DFT results

* TaBP2O9 (space group P2/c): r²SCAN mass density 4.39 g/cm³, energy relative to competing phases 75 meV atom⁻¹, E_coh 6.16 eV/atom
* Sc3O4 (scandium oxide) (space group Cmmm, orthorhombic): r²SCAN mass density 3.90 g/cm³, energy relative to competing phases 142 meV atom⁻¹, E_coh 6.88 eV/atom, total DOS at the Fermi energy 0.23 per eV per atom